DFT results

Crystal & Space group & System & Method & e²qQ/h of ²⁷Al [MHz] & Voronoi spin population of the atom [electrons] \\
\hline
alpha-aluminum oxide & R$\bar{3}$c, rhombohedral & point defect Hf$_\text{Al}$, charge 0, spin 1/2, about C3 symmetry, nucleus: Al with 6 O at 1.86 to 2.00 Å, 2.78 Å from the atom with the most spin & DD-PBE0 on HSE06 geometries & 2.32 & 0.009 \\